DFT results

LiAl2IO6 in R3 was studied in BEEF-vdW, where its calculated band gap equals 3.31 eV.